DFT results

At the HSE06 level, the point defect Pt<sub>Al</sub> in α-Al<sub>2</sub>O<sub>3</sub> (charge +2, spin 1/2, about C1 symmetry, nucleus: O with 3 Al at 1.87 to 2.02 Å and 1 Pt at 1.96 Å, 1.96 Å from the atom with the most spin, mean of 2 alike) shows an oxygen-17 hyperfine interaction tensor eigenvalue closest to zero of 2.56 MHz, a ¹⁷O principal hyperfine coupling constant (middle by magnitude) of 3.51 MHz, a largest-magnitude principal value of the ¹⁷O hyperfine tensor of -18.1 MHz and a core-polarisation term of the isotropic ¹⁷O HFCC of 5.08 MHz.

According to HSE06, the point defect K<sub>i</sub> in quartz (SiO<sub>2</sub>) (P3<sub>2</sub>21, no. 154) (charge 0, spin 1/2, about C1 symmetry, nucleus: O with 2 Si at 1.58 to 1.68 Å, 1.68 Å from the atom with the most spin) (remark: this charge is never the stable one) has an oxygen-17 hyperfine interaction tensor eigenvalue closest to zero of -121 MHz, a ¹⁷O principal hyperfine coupling constant (middle by magnitude) of -123 MHz, a largest-magnitude principal value of the ¹⁷O hyperfine tensor of -165 MHz and a core-polarisation term of the isotropic ¹⁷O HFCC of 9.14 MHz.

According to HSE06, the point defect Os<sub>Sn</sub> in rutile SnO<sub>2</sub> (P4<sub>2</sub>/mnm, no. 136) (charge +3, spin 1/2, about D2h symmetry, nucleus: O with 3 Sn at 2.04 to 2.12 Å, 3.76 Å from the atom with the most spin, mean of 4 alike) has an oxygen-17 hyperfine interaction tensor eigenvalue closest to zero of -5.37 MHz, a ¹⁷O principal hyperfine coupling constant (middle by magnitude) of -5.42 MHz, a largest-magnitude principal value of the ¹⁷O hyperfine tensor of -15.4 MHz and a core-polarisation term of the isotropic ¹⁷O HFCC of 2.58 MHz.

According to HSE06, the point defect Os<sub>Zr</sub> in monoclinic ZrO<sub>2</sub> (P2<sub>1</sub>/c, no. 14) (charge -1, spin 1/2, about C1 symmetry, nucleus: O with 3 Zr at 2.09 to 2.15 Å, 2.74 Å from the atom with the most spin) has an oxygen-17 hyperfine interaction tensor eigenvalue closest to zero of -23.9 MHz, a ¹⁷O principal hyperfine coupling constant (middle by magnitude) of -24.0 MHz, a largest-magnitude principal value of the ¹⁷O hyperfine tensor of -42.0 MHz and a core-polarisation term of the isotropic ¹⁷O HFCC of 4.44 MHz.

At the HSE06 level, Rh on Hf's site in HfZrO4 (Pc) (polar orthorhombic phase, Hf and Zr in alternate (001) planes, charge 0, spin 1/2, about C1 symmetry, nucleus: O with 1 Rh at 2.07 Å, 2 Zr at 2.13 to 2.25 Å and 1 Hf at 2.35 Å, 2.07 Å from the atom with the most spin) shows an oxygen-17 hyperfine interaction tensor eigenvalue closest to zero of -10.1 MHz, a ¹⁷O principal hyperfine coupling constant (middle by magnitude) of -11.2 MHz, a largest-magnitude principal value of the ¹⁷O hyperfine tensor of -59.4 MHz and a core-polarisation term of the isotropic ¹⁷O HFCC of 12.6 MHz.

At the HSE06 level, Se on O's site in monoclinic HfO2 (P21/c) (charge +1, spin 1/2, on the O site with 3 Hf at a mean 2.08 Å, about C1 symmetry, nucleus: O with 4 Hf at 2.17 to 2.27 Å, 2.81 Å from the atom with the most spin) (remark: this charge is never the stable one) shows an oxygen-17 hyperfine interaction tensor eigenvalue closest to zero of -17.1 MHz, a ¹⁷O principal hyperfine coupling constant (middle by magnitude) of -17.1 MHz, a largest-magnitude principal value of the ¹⁷O hyperfine tensor of -45.6 MHz and a core-polarisation term of the isotropic ¹⁷O HFCC of 7.74 MHz.

At the HSE06 level, the Ti<sub>Mg</sub>-Sc<sub>Mg</sub> associate in B1 MgO (charge 0, spin 3/2, about C2v symmetry, nucleus: O with 5 Mg at 2.07 to 2.11 Å and 1 Ti at 2.23 Å, 2.23 Å from the atom with the most spin, mean of 2 alike) shows an oxygen-17 hyperfine interaction tensor eigenvalue closest to zero of -0.15 MHz, a ¹⁷O principal hyperfine coupling constant (middle by magnitude) of 0.68 MHz, a largest-magnitude principal value of the ¹⁷O hyperfine tensor of 2.00 MHz and a core-polarisation term of the isotropic ¹⁷O HFCC of 0.43 MHz.

At the HSE06 level, the point defect Os<sub>Zn</sub> in wurtzite ZnO (P6<sub>3</sub>mc, no. 186) (charge +1, spin 3/2, about Cs symmetry, nucleus: O with 3 Zn at 2.00 to 2.03 Å and 1 Os at 2.09 Å, 2.09 Å from the atom with the most spin) (remark: the ground state is unsure) shows an oxygen-17 hyperfine interaction tensor eigenvalue closest to zero of 2.02 MHz, a ¹⁷O principal hyperfine coupling constant (middle by magnitude) of 3.28 MHz, a largest-magnitude principal value of the ¹⁷O hyperfine tensor of -4.87 MHz and a core-polarisation term of the isotropic ¹⁷O HFCC of 0.94 MHz.

At the HSE06 level, the point defect Ti<sub>Hf</sub> in zircon-type HfSiO<sub>4</sub> (charge -1, spin 1/2, about D2d symmetry, nucleus: O with 1 Si at 1.61 Å, 1 Ti at 2.12 Å and 1 Hf at 2.20 Å, 2.12 Å from the atom with the most spin, mean of 4 alike) shows an oxygen-17 hyperfine interaction tensor eigenvalue closest to zero of 2.03 MHz, a ¹⁷O principal hyperfine coupling constant (middle by magnitude) of 6.62 MHz, a largest-magnitude principal value of the ¹⁷O hyperfine tensor of 7.55 MHz and a core-polarisation term of the isotropic ¹⁷O HFCC of 0.62 MHz.

At the HSE06 level, N on O's site next to interstitial H in cubic Y2O3 (Ia-3) (charge -1, spin 1/2, about C1 symmetry, nucleus: O with 4 Y at 2.21 to 2.28 Å, 4.42 Å from the atom with the most spin) (remark: this charge is never the stable one) shows an oxygen-17 hyperfine interaction tensor eigenvalue closest to zero of -11.3 MHz, a ¹⁷O principal hyperfine coupling constant (middle by magnitude) of -11.7 MHz, a largest-magnitude principal value of the ¹⁷O hyperfine tensor of -21.9 MHz and a core-polarisation term of the isotropic ¹⁷O HFCC of 2.15 MHz.

According to HSE06, In on Ga's site next to a vacancy of Ga in beta-Ga2O3 (C2/m) (charge -1, spin 1, on the Ga site with 4 O at a mean 1.84 Å and the Ga site with 6 O at a mean 2.00 Å, about Cs symmetry, nucleus: O with 4 Ga at 1.87 to 2.10 Å, 9.73 Å from the atom with the most spin, mean of 2 alike) has an oxygen-17 hyperfine interaction tensor eigenvalue closest to zero of 0.16 MHz, a ¹⁷O principal hyperfine coupling constant (middle by magnitude) of 0.17 MHz, a largest-magnitude principal value of the ¹⁷O hyperfine tensor of -7.20 MHz and a core-polarisation term of the isotropic ¹⁷O HFCC of 1.91 MHz.

According to HSE06, the V<sub>Ge</sub>-As<sub>Ge</sub> associate in rutile GeO<sub>2</sub> (P4<sub>2</sub>/mnm, no. 136) (charge -2, spin 1/2, about C1 symmetry, nucleus: O with 2 Ge at 1.77 Å, 2.78 Å from the atom with the most spin) has an oxygen-17 hyperfine interaction tensor eigenvalue closest to zero of -2.94 MHz, a ¹⁷O principal hyperfine coupling constant (middle by magnitude) of -3.05 MHz, a largest-magnitude principal value of the ¹⁷O hyperfine tensor of -11.2 MHz and a core-polarisation term of the isotropic ¹⁷O HFCC of 1.96 MHz.

At the HSE06 level, the F<sub>i</sub>-Zr<sub>In</sub> associate in bixbyite In<sub>2</sub>O<sub>3</sub> (Ia-3, no. 206) (charge +1, spin 1/2, on the In site with 6 O at a mean 2.19 Å, about C1 symmetry, nucleus: O with 2 In at 2.13 to 2.33 Å, 1 Zr at 2.14 Å and 1 F at 2.23 Å, with the most spin) (remark: a lower, rearranged state exists) shows an oxygen-17 hyperfine interaction tensor eigenvalue closest to zero of 74.0 MHz, a ¹⁷O principal hyperfine coupling constant (middle by magnitude) of 74.8 MHz, a largest-magnitude principal value of the ¹⁷O hyperfine tensor of -307 MHz and a core-polarisation term of the isotropic ¹⁷O HFCC of 110 MHz.

According to HSE06, Mo on Ti's site in rutile TiO2 (P42/mnm) (charge 0, spin 1, about C2h symmetry, nucleus: O with 2 Ti at 1.96 to 1.97 Å and 1 Mo at 1.99 Å, 1.99 Å from the atom with the most spin, mean of 2 alike) has an oxygen-17 hyperfine interaction tensor eigenvalue closest to zero of -0.66 MHz, a ¹⁷O principal hyperfine coupling constant (middle by magnitude) of 3.86 MHz, a largest-magnitude principal value of the ¹⁷O hyperfine tensor of 6.11 MHz and a core-polarisation term of the isotropic ¹⁷O HFCC of -0.04 MHz.

According to HSE06, vanadium incorporated on the silicon sublattice in sinoite (Si<sub>2</sub>N<sub>2</sub>O) (charge -1, spin 1, about C1 symmetry, nucleus: O with 1 Si at 1.59 Å and 1 V at 1.81 Å, 1.81 Å from the atom with the most spin) has an oxygen-17 hyperfine interaction tensor eigenvalue closest to zero of 2.88 MHz, a ¹⁷O principal hyperfine coupling constant (middle by magnitude) of 4.73 MHz, a largest-magnitude principal value of the ¹⁷O hyperfine tensor of 6.32 MHz and a core-polarisation term of the isotropic ¹⁷O HFCC of -0.01 MHz.

At the HSE06 level, the O<sub>As</sub>-As<sub>Ga</sub> associate in cubic GaAs (charge 0, spin 1/2, about C3v symmetry, nucleus: O with 3 Ga at 1.98 Å, part of the defect, 3.11 Å from the atom with the most spin) (remark: this charge is never the stable one; the cell is far too small for this state) shows an oxygen-17 hyperfine interaction tensor eigenvalue closest to zero of -175 MHz, a ¹⁷O principal hyperfine coupling constant (middle by magnitude) of -175 MHz, a largest-magnitude principal value of the ¹⁷O hyperfine tensor of -180 MHz and a core-polarisation term of the isotropic ¹⁷O HFCC of -4.90 MHz.